LaMgAuZn (#216) by r²SCAN → permittivity at 633 nm (ε1) -14, permittivity at 633 nm (ε2) 13